NH2- and H-covered (10-10) face of GaN (one NH2 on each topmost gallium, one H on each topmost nitrogen), etch step *Ga + *NH2 + HF(g) + NH3(g) → *Ga-F + NH3(g) + NH3(g) (HF turning NH2 into NH3, with NH3 as the proton's relay), simulation cell of 0.99 nm² by r²SCAN+rVV10 (remark: not checked against measurements; a barrierless path may exist; a higher saddle may lie on the way; the saddle covers only a later part of the step; the saddle covers only part of the step) => reverse barrier (from an intermediate) 0.19 eV
amorphous In-Ga-Zn-O (In:Ga:Zn = 5:1:3), O atom (bonded to 2 In and 2 Zn; 3.37 Å from the defect) at interstitial H (charge +1; as a hydroxyl; nearest metals Zn at 2.4 Å, Zn at 2.5 Å, Zn at 2.5 Å, In at 2.6 Å and In at 2.7 Å) by HSE06 on r²SCAN geometries (remark: such values missed their lab check; a learned potential made the glass; the structure isn't a minimum in HSE06; includes a lasting rearrangement of the glass; the sign means little, as η is near 1) => quadrupole coupling C_Q of ¹⁷O 2.36 MHz
the aqueous half-reaction [WF5(OH)] + e⁻ ⇌ [WF5(OH)]⁻ by ωB97M-V/C-PCM//B3LYP-D4 with no outer waters and a literature proton hydration energy (remark: the same calculation in ωB97M-V/SMD missed its lab check) => standard reduction potential vs SHE 0.76 V
4H-SiC, substitutional Mg on the Si site, 4H polytype, charge -1, nearly C3v symmetry, local vibrational mode: the 3rd highest of 4, mostly of atoms other than the defect's Mg, in a phonon gap by RPBE at r²SCAN's lattice (remark: its lab check passed, but had no case like this) => harmonic wavenumber (96-site cell, one k-point) 699 cm-1
gaseous BiPh, name: phenylbismuth by G0W0@ωB97X-D3(BJ)//ωB97X-D3(BJ) (remark: not checked against measurements) => binding energy of occupied level 1 (counted from the highest, with levels of like energy grouped) 7.6 eV, binding energy of occupied level 2 (counted from the highest, with levels of like energy grouped) 8.1 eV, binding energy of occupied level 3 (counted from the highest, with levels of like energy grouped) 9.2 eV, binding energy of occupied level 4 (counted from the highest, with levels of like energy grouped) 9.6 eV, binding energy of occupied level 5 (counted from the highest, with levels of like energy grouped) 9.6 eV, binding energy of occupied level 6 (counted from the highest, with levels of like energy grouped) 9.9 eV
monoclinic HfO2 [P21/c, no. 14], pair made of substitutional La on the Hf site and substitutional W on the Hf site, most favourable atomic arrangement for each defect charge by DFT-HSE06 (remark: the supercell may bias an open shell's anisotropy; not checked against measurements) => lowest principal value of the elastic dipole (positive if it expands the crystal) (charge 0) 7.7 eV, middle principal value of the elastic dipole (positive if it expands the crystal) (charge 0) 13.3 eV, highest principal value of the elastic dipole (positive if it expands the crystal) (charge 0) 16.0 eV
amorphous SiO2 with 4.1 OH per nm², band of the Si-O stretch of O bonded to Ru and Si (one mode per cell) at the reacting site before the step O-H* + O-Ru(C5H5)* → (O)2Ru* + CpH (earlier: RuCp2 binds at O-H and loses Cp as CpH), 1.5 nm² cell by DFT-PBEsol (remark: not checked against measurements; one small patch, and a learned potential made the glass) => infrared intensity (per cell, field normal to the surface) 110 km/mol
Rh-Al compound RhAl [Pm-3m, no. 221], bismuth impurity atoms dissolved, rich limits from the elemental reference phases or the onset of spontaneous vacancy formation, neglecting secondary compound phases by PBEsol on r²SCAN geometries (remark: the same calculation in r2SCAN missed its lab check; this route is in doubt) => equilibrium activation energy of diffusion by Al vacancies, from its most stable site (Rh-rich) 1.46 eV, equilibrium activation energy of diffusion by Al vacancies, from its most stable site (Al-rich) 3.63 eV